VSe₄Br in C2/c
functional: r2SCAN+rVV10 shifted to the HSE06 gap
refractive index at 589 nm (at 3° from c): 2.52
refractive index at 589 nm (along b): 3.37
refractive index at 589 nm (nearly perpendicular to the bc plane): 4.38

C₂₁H₁₄F₂OS in P2₁
functional: r2SCAN+rVV10 shifted to the HSE06 gap
refractive index at 589 nm (along b): 1.63
refractive index at 589 nm (along c): 1.95
refractive index at 589 nm (perpendicular to the bc plane): 2.35

HfSr₄N₄ in P1̄
functional: r2SCAN shifted to the HSE06 gap
refractive index at 589 nm (at 30° from a): 2.49
refractive index at 589 nm (at 56° from c): 2.52
refractive index at 589 nm (at 41° from b): 2.62

Ag₅SbS₄Cl₂ in Amm2
functional: r2SCAN shifted to the HSE06 gap
refractive index at 589 nm (along a): 2.83
refractive index at 589 nm (along b): 2.93
refractive index at 589 nm (along c): 2.85

NiCr₃P₄O₁₆ in Pm
functional: r2SCAN+U shifted to the HSE06 gap
refractive index at 589 nm (along c): 1.53
refractive index at 589 nm (along b): 1.61
refractive index at 589 nm (along a): 1.91

AmLaI₄ in C2/c
functional: r2SCAN+rVV10 shifted to the HSE06 gap
refractive index at 589 nm (along c): 1.83
refractive index at 589 nm (nearly perpendicular to the bc plane): 2.38
refractive index at 589 nm (along b): 2.56

VCrO₃ in R3̄
functional: r2SCAN+U shifted to the HSE06 gap
refractive index at 589 nm (across c): 2.52
refractive index at 589 nm (along c): 2.40

C₁₄H₁₄N₂O₅ in P1̄
functional: r2SCAN+rVV10 shifted to the HSE06 gap
refractive index at 589 nm (at 41° from b): 1.50
refractive index at 589 nm (at 49° from b): 1.91
refractive index at 589 nm (at 47° from a): 2.05